First-principles data

When hexagonal MgZrZn4 (space group P6/mmm) is calculated with r²SCAN, the interband imaginary permittivity ε″ at 0.5 eV is 13, the interband imaginary permittivity ε″ at 0.75 eV is 12, the interband imaginary permittivity ε″ at 1 eV is 13, the interband imaginary permittivity ε″ at 1.25 eV is 16, the interband imaginary permittivity ε″ at 1.5 eV is 15 and the interband imaginary permittivity ε″ at 2 eV is 20.
We ran r²SCAN on rhombohedral Sr4Zn2In (space group R-3m) and found that its interband imaginary permittivity ε″ at 3 eV is 4.4 and its interband imaginary permittivity ε″ at 5 eV is 4.0.
When monoclinic CaAu2Zn3 (space group C2/m) is calculated with r²SCAN, the interband imaginary permittivity ε″ at 3 eV is 5.6 and the interband imaginary permittivity ε″ at 5 eV is 4.5.
We ran r²SCAN on Cu5Au (space group Cm) and found that its interband imaginary permittivity ε″ at 0.5 eV is 89, its interband imaginary permittivity ε″ at 0.75 eV is 24, its interband imaginary permittivity ε″ at 1 eV is 9.7, its interband imaginary permittivity ε″ at 1.25 eV is 7.2, its interband imaginary permittivity ε″ at 1.5 eV is 7.7 and its interband imaginary permittivity ε″ at 2 eV is 11.
We ran r2SCAN+rVV10 on monoclinic Y4Sb2PS (space group P2/m) and found that its interband imaginary permittivity ε″ at 3 eV is 11 and its interband imaginary permittivity ε″ at 5 eV is 8.1.
When tetragonal SrAu2Zn6 (space group P4/mmm) is calculated with r²SCAN, the interband imaginary permittivity ε″ at 0.5 eV is 65, the interband imaginary permittivity ε″ at 0.75 eV is 50, the interband imaginary permittivity ε″ at 1 eV is 39, the interband imaginary permittivity ε″ at 1.25 eV is 28, the interband imaginary permittivity ε″ at 1.5 eV is 18 and the interband imaginary permittivity ε″ at 2 eV is 31.
We ran r²SCAN on tetragonal VPt2Ag (space group P4/mmm) and found that its interband imaginary permittivity ε″ at 3 eV is 16 and its interband imaginary permittivity ε″ at 5 eV is 6.4.
We ran r²SCAN on tetragonal Ba2LaPt4Sn3 (space group P-4m2) and found that its interband imaginary permittivity ε″ at 3 eV is 9.4 and its interband imaginary permittivity ε″ at 5 eV is 7.3.
We ran r²SCAN on Hf2IrSi2 (space group Immm) and found that its interband imaginary permittivity ε″ at 3 eV is 12 and its interband imaginary permittivity ε″ at 5 eV is 10.
We ran r²SCAN on tetragonal Zr2TiNbN (space group P4/mmm) and found that its interband imaginary permittivity ε″ at 3 eV is 16 and its interband imaginary permittivity ε″ at 5 eV is 8.9.
When tetragonal Ti2Ir9Zn (space group P4/mmm) is calculated with r²SCAN, the interband imaginary permittivity ε″ at 0.5 eV is 84, the interband imaginary permittivity ε″ at 0.75 eV is 60, the interband imaginary permittivity ε″ at 1 eV is 53, the interband imaginary permittivity ε″ at 1.25 eV is 50, the interband imaginary permittivity ε″ at 1.5 eV is 34 and the interband imaginary permittivity ε″ at 2 eV is 34.
When tetragonal BaIrIn3 (space group I4mm) is calculated with r²SCAN, the interband imaginary permittivity ε″ at 3 eV is 11 and the interband imaginary permittivity ε″ at 5 eV is 7.1.
When tetragonal Y3Pt2Au (space group P4/mmm) is calculated with r²SCAN, the interband imaginary permittivity ε″ at 3 eV is 5.9 and the interband imaginary permittivity ε″ at 5 eV is 12.
When MgTi2Ir3 (space group P4/mmm) is calculated with r²SCAN, the interband imaginary permittivity ε″ at 3 eV is 22 and the interband imaginary permittivity ε″ at 5 eV is 13.
When orthorhombic Ba3Ag2Sn7 (space group Cmmm) is calculated with r²SCAN, the interband imaginary permittivity ε″ at 0.5 eV is 88, the interband imaginary permittivity ε″ at 0.75 eV is 61, the interband imaginary permittivity ε″ at 1 eV is 40, the interband imaginary permittivity ε″ at 1.25 eV is 28, the interband imaginary permittivity ε″ at 1.5 eV is 21 and the interband imaginary permittivity ε″ at 2 eV is 15.
We ran r2SCAN+rVV10 on BiNi2Te2 (space group R-3m) and found that its interband imaginary permittivity ε″ at 0.5 eV is 81, its interband imaginary permittivity ε″ at 0.75 eV is 54, its interband imaginary permittivity ε″ at 1 eV is 38, its interband imaginary permittivity ε″ at 1.25 eV is 30, its interband imaginary permittivity ε″ at 1.5 eV is 17 and its interband imaginary permittivity ε″ at 2 eV is 14.